| Crystal | Symmetry | System | Method | Remark | Result |
|---|---|---|---|---|---|
| 2H-MoSe2 | - | Cu substitutional on Mo, atoms exchanged with reservoirs of the pure elements | HSE06 | a hybrid suits this metal reservoir poorly; not checked against measurements | defect formation energy E^f for a mid-gap Fermi level 5.02 eV; most stable charge state with the Fermi level at midgap -1 e; formation energy at the VBM for charge state 0 5.25 eV; formation energy at the VBM for charge state -1 5.73 eV; formation energy at the VBM for charge state -2 6.78 eV |
| zinc blende BN | - | Ir substitutional on B, atoms exchanged with reservoirs of the pure elements | r²SCAN with HSE06 band edges | not converged with the cell's size; not checked against measurements | defect formation energy E^f for a mid-gap Fermi level 13.07 eV; most stable charge state with the Fermi level at midgap 1 e |
| ordered AlSb0.75As0.25 | P-43m | interstitial Fe atom, ordered structure, atoms exchanged with the bulk elements | HSE06 | a lower state may be missing; a hybrid suits this metal reservoir poorly; not checked against measurements | defect formation energy E^f for a mid-gap Fermi level 1.15 eV; most stable charge state with the Fermi level at midgap 1 e; formation energy at the VBM for charge state +1 0.44 eV; formation energy at the VBM for charge state 0 1.82 eV |
| orthorhombic Sb2Se3 | Pnma | Ca substitutional on Sb, Wyckoff position 4c, 6-fold coordinated by Se, mean distance 2.95 Å, elemental reservoirs | rev-vdW-DF2 with HSE06 band edges | not checked against measurements | defect formation energy E^f for a mid-gap Fermi level -3.29 eV; most stable charge state with the Fermi level at midgap -1 e |